When Zr3SnN (Cmcm) is calculated with PBEsol, the lowest optical phonon at the zone centre (negative if imaginary) is 99.94 cm⁻¹.

When Y2CoZn (Fm-3m) is calculated with MACE-MPA-0 (machine-learned potential), the lowest optical phonon at the zone centre (negative if imaginary) is 46.16 cm⁻¹.

We ran PET-OMAD-S+D3(BJ) (machine-learned potential) on Cu2ZnSiS3Te (Cm) and found that its lowest optical phonon at the zone centre (negative if imaginary) is 60.06 cm⁻¹.

When Ga5N2P2Sb (R3m) is calculated with PET-MAD-S 1.6 (machine-learned potential), the lowest optical phonon at the zone centre (negative if imaginary) is 50.73 cm⁻¹.

When La3IrPt (C2/m) is calculated with PBEsol, the lowest optical phonon at the zone centre (negative if imaginary) is 32.43 cm⁻¹.

We ran PET-OMat-S (machine-learned potential) on K3Na3Bi2 (P3m1) and found that its lowest optical phonon at the zone centre (negative if imaginary) is 30.12 cm⁻¹.

We ran MACE-MPA-0 (machine-learned potential) on Na2TiTeO6 (R-3) and found that its lowest optical phonon at the zone centre (negative if imaginary) is 47.69 cm⁻¹.

When NbW3Mo2 (Imma) is calculated with PBEsol, the lowest optical phonon at the zone centre (negative if imaginary) is 137.5 cm⁻¹.

We ran PET-OMat-S (machine-learned potential) on BeCd2SeTe2 (Imm2) and found that its lowest optical phonon at the zone centre (negative if imaginary) is 36.27 cm⁻¹.

We ran PET-MAD-S 1.6 (machine-learned potential) on Sn5SSe4 (C2/m) and found that its lowest optical phonon at the zone centre (negative if imaginary) is -45.02 cm⁻¹.

We ran MACE-MPA-0 (machine-learned potential) on LaY5Al4 (P4/mmm) and found that its lowest optical phonon at the zone centre (negative if imaginary) is 49.91 cm⁻¹.

We ran PBEsol on Zr2Sn (I4/mmm) and found that its lowest optical phonon at the zone centre (negative if imaginary) is 158.4 cm⁻¹.

When CoPt5Cu4 (P4/mmm) is calculated with r2SCAN, the lowest optical phonon at the zone centre (negative if imaginary) is 42.48 cm⁻¹.

We ran PBEsol on CoNiW2P4 (P-3m1) and found that its lowest optical phonon at the zone centre (negative if imaginary) is 100.8 cm⁻¹.

When Fe2Co3Ga (P-3m1) is calculated with PET-OMat-S (machine-learned potential), the lowest optical phonon at the zone centre (negative if imaginary) is 94.93 cm⁻¹.

When CsK2Br3 (Immm) is calculated with PBEsol, the lowest optical phonon at the zone centre (negative if imaginary) is 41.75 cm⁻¹.